First-principles data

InGaZnO$_{4}$ (space group R3m) with 6.25% La substitution on the Ga sublattice (7.7×10²⁰ cm⁻³), layer-ordered structure (Ga and Zn on separate layers), neutral dopants in a periodic supercell, pristine r2SCAN lattice constants, 3m site symmetry by r2SCAN meta-GGA (remark: not checked against measurements) → mean nearest-neighbor distance of La 2.262 Å, shortest nearest-neighbor distance of La 2.237 Å, longest nearest-neighbor distance of La 2.313 Å, displacement of La from the lattice site 0.09 Å, mean nearest-neighbor distance of the replaced atom in the undoped host 1.932 Å